* amorphous HfO2 with 6.7 OH/nm², reaction Hf(NMe2)4 → HfC8H24N4(H)* (in which the surface's O-H bond parts, with what it took from the surface in brackets; Hf(NMe2)4 = tetrakis(dimethylamido)hafnium) at a full inhibitor layer of isopropanol (bound by iPrOH + OH* → C3H7O* + H2O; 5.0 per nm²), less one molecule per cell,, 1.19 nm² cell: r2SCAN+rVV10 (remark: not checked against measurements; one patch of a glass that a learned potential made) transition-state energy relative to the separated reactants 0.25 eV, Ea from the adsorbed state 0.97 eV, reaction energy to the adsorbed products, relative to the separated reactants 0.14 eV
* methylated amorphous SiO2 (a model of SiOCH), with 2.8 Si-CH3 and 1.4 OH per nm², reaction CCTBA → Co2(CO)5(C6H10)* + CO (CCTBA = dicobalt hexacarbonyl tert-butylacetylene) at a full inhibitor layer of (dimethylamino)trimethylsilane (bound by SiMe3(NMe2) + H* → SiC3H9* + C2H7N; 0.7 per nm²), 1.45 nm² cell: optB88-vdW//r2SCAN+rVV10 (remark: not checked against measurements; one patch of a glass that a learned potential made; the slab may have a lower form) transition-state energy relative to the separated reactants 1.17 eV, Ea from the adsorbed state 2.21 eV, change in transition-state energy on inhibition, inhibited minus uninhibited, most favourable site on each surface 0.70 eV
* bare Ir(111) slab, reaction Ru(EtCp)2 → C14H17Ru* + H* (by C-H scission; Ru(EtCp)2 = bis(ethylcyclopentadienyl)ruthenium) at a full inhibitor layer of (dimethylamino)trimethylsilane (bound by SiMe3(NMe2) → SiC5H14N* + ½ H2; 1.9 per nm²), 1.59 nm² cell: r2SCAN+rVV10 (remark: not checked against measurements) transition-state energy relative to the separated reactants 0.60 eV, Ea from the adsorbed state 1.50 eV, change in transition-state energy on inhibition, inhibited minus uninhibited, most favourable site on each surface 2.74 eV, reaction energy to the adsorbed products, relative to the separated reactants -0.15 eV
* bare Co(0001) slab, reaction [C6H5N]H* + CoCp(CO)2 → [C6H5N]Co(CO)2* + CpH (CoCp(CO)2 = dicarbonyl(cyclopentadienyl)cobalt) at a full inhibitor layer of aniline (bound by aniline → C6H6N* + ½ H2; 2.0 per nm²), 1.47 nm² cell: optB88-vdW//r2SCAN+rVV10 (remark: not checked against measurements) transition-state energy relative to the separated reactants 0.64 eV, Ea from the adsorbed state 1.58 eV, reaction energy to the adsorbed products, relative to the separated reactants 0.16 eV, overall reaction energy, separated reactants to separated products -0.51 eV
* bare Ru(0001), reaction Hf(NMe2)4 → C8H23HfN4* + H* (by C-H scission; Hf(NMe2)4 = tetrakis(dimethylamido)hafnium) at a full inhibitor layer of diethyl disulfide (bound by Et2S2 → 2 C2H5S*; 2.5 per nm²), less one molecule per cell,, 1.57 nm² cell: optB88-vdW//r2SCAN+rVV10 (remark: not checked against measurements; an unconfirmed saddle) transition-state energy relative to the separated reactants -0.54 eV, Ea from the adsorbed state 0.61 eV, change in transition-state energy on inhibition, inhibited minus uninhibited, most favourable site on each surface 2.19 eV
* amorphous Al2O3 with 7.2 OH/nm², reaction O-H* + Si(nPr)Cl3 → O-Si(nPr)Cl2* + HCl (Si(nPr)Cl3 = trichloro(propyl)silane), 1.11 nm² cell: ωB97M-V//r2SCAN+rVV10 (remark: r2SCAN+rVV10 missed its lab check on barriers; a lower path may exist; an adduct forms first, over the path's highest saddle; one patch of a glass that a learned potential made; other bonds change too; the slab has a lower form) transition-state energy (relative to the separated reactants, after an earlier step) -0.82 eV
* OH-terminated a-MoO3 (4.1 OH/nm²) as a model for molybdenum native oxide, reaction O-H* + Ru(tmm)(CO)3 → O-Ru(CO)3(tmm·H)* (Ru(tmm)(CO)3 = tricarbonyl(trimethylenemethane)ruthenium) at a full inhibitor layer of bis(dimethylamino)dimethylsilane (bound by SiMe2(NMe2)2 + H* → SiC4H12N* + C2H7N; 2.0 per nm²), 1.46 nm² cell: HSE06-D3(BJ)//r2SCAN+rVV10 (remark: not checked against measurements; a structure isn't fully relaxed; from a constrained structure, not a true saddle; one patch of a glass that a learned potential made) transition-state energy relative to the separated reactants 1.27 eV, Ea from the adsorbed state 1.81 eV, change in transition-state energy on inhibition, inhibited minus uninhibited, most favourable site on each surface 1.29 eV
* bare Cu(111), reaction HfCp(NMe2)3 → Hf(C5H5)(NMe2)2* + NMe2* (HfCp(NMe2)3 = (cyclopentadienyl)tris(dimethylamido)hafnium) at a full inhibitor layer of butyltrihydroxysilane (bound by Si(nBu)(OH)3 → SiC4H11O3* + ½ H2; 5.4 per nm²), less one molecule per cell,, 1.48 nm² cell: rev-vdW-DF2//r2SCAN+rVV10 (remark: not checked against measurements; a surface atom is drawn up, over an unknown barrier; from a constrained structure, not a true saddle; the inhibitors move aside, over an unknown barrier; the reference layer relaxed to a lower form) transition-state energy relative to the separated reactants 3.55 eV, Ea from the adsorbed state 4.05 eV, change in transition-state energy on inhibition, inhibited minus uninhibited, most favourable site on each surface 3.74 eV
* a-WO3 surface (4.1 OH nm⁻²) representing the native oxide of tungsten, reaction O-H* + HfCl4 → O-HfCl3* + HCl at a full inhibitor layer of trimethoxy(propyl)silane (bound by Si(nPr)(OMe)3 + H* → SiC5H13O2* + CH4O; 2.0 per nm²), less one molecule per cell,, 1.46 nm² cell: r2SCAN+rVV10 (remark: not checked against measurements; an unconfirmed saddle; one patch of a glass that a learned potential made) transition-state energy relative to the separated reactants -0.25 eV, Ea from the adsorbed state 1.34 eV, change in transition-state energy on inhibition, inhibited minus uninhibited, most favourable site on each surface 0.57 eV
* bare W(110) slab, reaction MoCl5 → MoCl4* + Cl* at a full inhibitor layer of benzoic acid (bound by PhCOOH → C7H5O2* + ½ H2; 2.0 per nm²), less one molecule per cell,, 1.48 nm² cell: r2SCAN+rVV10 (remark: not checked against measurements; from a constrained structure, not a true saddle) transition-state energy relative to the separated reactants -7.04 eV, change in transition-state energy on inhibition, inhibited minus uninhibited, most favourable site on each surface -0.28 eV
* clean TiN(100), reaction [C2H5S2]* + Ru(tmm)(CO)3 → [C2H5S2]Ru(tmm)(CO)2* + CO (Ru(tmm)(CO)3 = tricarbonyl(trimethylenemethane)ruthenium) at a full inhibitor layer of 1,2-ethanedithiol (bound by ethanedithiol → C2H5S2* + ½ H2; 3.4 per nm²), less one molecule per cell,, 1.78 nm² cell: rev-vdW-DF2//r2SCAN+rVV10 (remark: not checked against measurements; a higher saddle may lie on the way; an unconfirmed saddle; the reference layer relaxed to a lower form) transition-state energy relative to the separated reactants 0.98 eV, Ea from the adsorbed state 1.69 eV
* 0.50 ML O/Mo(110) in the (2×1) phase (3-fold hollow sites), reaction [C4H9S]* + HfCl4 → Cl* + [C4H9S]HfCl3* at a full inhibitor layer of butanethiol (bound by BuSH → C4H9S* + ½ H2; 5.0 per nm²), less one molecule per cell,, 1.82 nm² cell: r2SCAN+rVV10 (remark: not checked against measurements; the reference layer relaxed to a lower form; the top may be a constrained point on the way into the layer) transition-state energy relative to the separated reactants -0.14 eV
* hydroxylated wurtzite ZnO(0001) (5.6 bridging OH/nm²), reaction [C6H6N]* + MoO2Cl2 → Cl* + [C6H6N]MoO2Cl at a full inhibitor layer of aniline (bound by aniline + OH* → C6H6N* + H2O; 4.9 per nm²), less one molecule per cell,, 1.44 nm² cell: r2SCAN+rVV10 (remark: not checked against measurements; an unconfirmed saddle; the polar slab has an unscreened field) transition-state energy relative to the separated reactants -0.60 eV, Ea from the adsorbed state 0.06 eV
* amorphous Si3N4 surface with 4.3 NH2 nm⁻² and 4.3 NH nm⁻², reaction N-[C6H12BO2]* + Ru(EtCp)2 → N-Ru(EtCp)* + [C6H12BO2]EtCp (Ru(EtCp)2 = bis(ethylcyclopentadienyl)ruthenium) at a full inhibitor layer of pinacolborane (bound by HBpin + H* → BC6H12O2* + H2; 1.7 per nm²), 1.16 nm² cell: HSE06-D3(BJ)//r2SCAN+rVV10 (remark: not checked against measurements; from a constrained structure, not a true saddle; its edge-sharing tetrahedra may be unusually reactive; one patch of a glass that a learned potential made; the slab has a lower form) transition-state energy relative to the separated reactants 5.70 eV, Ea from the adsorbed state 6.48 eV
* amorphous Ta2O5 with 4.7 OH/nm², reaction O-[C5H13O2Si]* + MoCl5 → O-MoCl4* + [C5H13O2Si]Cl at a full inhibitor layer of trimethoxy(propyl)silane (bound by Si(nPr)(OMe)3 + H* → SiC5H13O2* + CH4O; 1.6 per nm²), 1.27 nm² cell: rev-vdW-DF2//r2SCAN+rVV10 (remark: not checked against measurements; an unconfirmed saddle; one patch of a glass that a learned potential made; the slab has a lower form) transition-state energy relative to the separated reactants 0.68 eV, Ea from the adsorbed state 1.69 eV
* hexagonal La2O3(0001) surface with a hydroxyl density of 10.0 OH/nm², reaction [C4H9S]* + Hf(NMe2)4 → NMe2* + [C4H9S]Hf(NMe2)3 (Hf(NMe2)4 = tetrakis(dimethylamido)hafnium) at a full inhibitor layer of butanethiol (bound by BuSH + OH* → C4H9S* + H2O; 5.8 per nm²), 1.20 nm² cell: rev-vdW-DF2//r2SCAN+rVV10 (remark: not checked against measurements; from a constrained structure, not a true saddle; the slab has a lower form; the surface has many forms, and lower ones may exist) transition-state energy relative to the separated reactants 9.44 eV, Ea from the adsorbed state 9.98 eV